Simulation summary

## tungsten sulfide selenide in C2/m, #12, 2D form, 3L
optB86b-vdW results
electron affinity: 4.1 eV

## InGa2P3(110) slab in Cmc2_1, #36, t_film = 11.7 Å
PBEsol+D3 results
electron affinity: 3.8 eV

## ilmenite cadmium metastannate(0001) slab, t_film = 5.0 Å
vdW-DF-cx results
electron affinity: 4.0 eV

## Rh2O3 in R-3c, (0001) surface, 7.0 Å film
WC results
electron affinity: 4.5 eV